Computed values

PBEsol+DMFT gives Zr2Ta3Fe (R-3m) a largest long-lived d-shell local moment in the paramagnetic state of 0.000 Bohr magnetons, a largest instantaneous d-shell magnetic moment of 1.768 Bohr magnetons and a quasi-particle mass in units of the bare band mass of 1.036.
PBEsol+DMFT predicts that Zr at the Y position (18-fold site) in Y2Pd5Cu5 (Pmmm) (1/4 substitution) has a largest long-lived d-shell local moment in the paramagnetic state of 0.010 Bohr magnetons.
PBEsol+DMFT gives TiVO4 (I41md) a largest long-lived d-shell local moment in the paramagnetic state of 0.785 Bohr magnetons, a largest instantaneous d-shell magnetic moment of 1.573 Bohr magnetons and a quasi-particle mass in units of the bare band mass of 2.335.
PBEsol+DMFT gives Y3Rh2Au3 (P-62m) a largest long-lived d-shell local moment in the paramagnetic state of 0.022 Bohr magnetons, a largest instantaneous d-shell magnetic moment of 1.146 Bohr magnetons and a quasi-particle mass in units of the bare band mass of 1.032.
PBEsol+DMFT predicts that Pd9Ni2Te (P4/mmm) has a largest long-lived d-shell local moment in the paramagnetic state of 0.787 Bohr magnetons and a largest instantaneous d-shell magnetic moment of 1.046 Bohr magnetons.
PBEsol+DMFT predicts that TiPtS2Se2 (Pm) has a largest long-lived d-shell local moment in the paramagnetic state of 0.000 Bohr magnetons and a largest instantaneous d-shell magnetic moment of 1.471 Bohr magnetons.
PBEsol+DMFT gives Pd at the Au position in TiAu2 (I4/mmm) (1/18 substitution) a largest long-lived d-shell local moment in the paramagnetic state of 0.393 Bohr magnetons and a largest instantaneous d-shell magnetic moment of 1.683 Bohr magnetons.
PBEsol+DMFT predicts that CaTi2O4 (Cmcm) has a largest long-lived d-shell local moment in the paramagnetic state of 0.228 Bohr magnetons and a largest instantaneous d-shell magnetic moment of 1.336 Bohr magnetons.
PBEsol+DMFT gives the (100) surface of FeCoPt2 (I4/mmm) (7.5 Å film) a largest long-lived d-shell local moment in the paramagnetic state of 2.890 Bohr magnetons and a largest instantaneous d-shell magnetic moment of 3.021 Bohr magnetons.
PBEsol+DMFT gives the (001) surface of RhNi5Cu6 (P2/m) (6.1 Å film) a largest long-lived d-shell local moment in the paramagnetic state of 0.595 Bohr magnetons, a largest instantaneous d-shell magnetic moment of 1.138 Bohr magnetons and a quasi-particle mass in units of the bare band mass of 2.858.
PBEsol+DMFT predicts that Zr3Ni2PdAl3 (P-62m) has a largest long-lived d-shell local moment in the paramagnetic state of 0.058 Bohr magnetons, a largest instantaneous d-shell magnetic moment of 1.057 Bohr magnetons and a quasi-particle mass in units of the bare band mass of 1.086.
PBEsol+DMFT predicts that Fe4CoGa2 (R-3m) has a largest long-lived d-shell local moment in the paramagnetic state of 1.921 Bohr magnetons and a largest instantaneous d-shell magnetic moment of 2.387 Bohr magnetons.